Computed values

| crystal | space group | case | theory | remark | result | measured |
|---|---|---|---|---|---|---|
| scandium indium nitride ScInN$_{2}$ | P4/mmm | (110) surface, slab thickness = 9.2 Å | hybrid DFT (HSE06) | - | CBM depth below vacuum 3.43 eV | - |
| Hf1 N2 O1 Ti2 | I4mm | (110) surface, slab thickness = 6.5 Å | DFT (PBE) | doubtful: it includes the strain energy of another functional's geometry | surface energy 1.21 J/m2 | - |
| GaAl4Sb5 | Imm2 | - | DFT (LDA) | doubtful: it includes the strain energy of another functional's geometry | formation enthalpy -0.13 eV/atom | - |
| As5 Ga6 P1 | P3m1 | - | GFN1-xTB (tight binding) | - | compression modulus 59 GPa | - |
| α-Li$_{2}$O | - | (111) surface, slab thickness = 15.9 Å | DFT (r2SCAN) | - | ionization energy 4.14 eV | - |
| In4Te2SeS | Pm | sheet, 1 layer | PBE+D3(BJ) | - | theoretical energy band gap 1.00 eV | - |
| thortveitite-type Cd$_{2}$As$_{2}$O$_{7}$ | - | (110) surface, slab thickness = 16.7 Å | DFT (PBE) | - | ionization energy 7.25 eV | - |
| Fe-Pt-Ni compound FePt$_{2}$Ni | Pmmm | (110) surface, slab thickness = 4.3 Å | DFT (PBEsol) | - | surface energy 2.02 J/m2 | - |
| wurtzite CdSe | P6$_{3}$mc | (10-10) surface, slab thickness = 7.4 Å | HSE06@PBE | - | theoretical smallest valence-to-conduction band gap at the same k-point 2.127 eV | bulk CdSe (hexagonal, P63mc): band gap 1.7 eV |
| Ge3 N8 Si3 | Cc | Al$_{Ge}$ defect (site 3 of 3), 1/6 substitution | DFT (PBE) | - | substitutional energy -1.22 eV | - |
| scandium aluminum oxide ScAl$_{3}$O$_{6}$ | R3 | V$_{O}^{0}$ defect (site 2 of 2), 40-site supercell | DFT (PBE) | - | average outward breathing displacement of the defect's nearest neighbours -0.044 Å; maximum host-atom displacement 0.113 Å | - |
| r-BN | - | nanosheet, 1 monolayer | optB86b-vdW | - | CBM depth below vacuum 1.73 eV | BN (cubic, F-43m): electron affinity -0.3 eV |